Calculations on TiNb4Zn (space group P4/mmm) with DFT (r2SCAN) yield a states at the Fermi level of 1.28 per eV per atom.